Calculated properties

r²SCAN predicts that triclinic Sc2Mo3GaSi3 [P-1] has an energy of formation of -0.7 eV/atom. r²SCAN gives D019 MgCd3 an energy of formation of -0.1 eV/atom. As measured, it has a formation enthalpy of -20.8 kJ/mol for MgCd3 (298 K). r2SCAN+rVV10 gives Li2ThCl6 [P-31m] an energy of formation of -2.3 eV/atom. PBEsol predicts that monoclinic LiZr2N3 [C2/m] has an energy of formation of -1.6 eV/atom.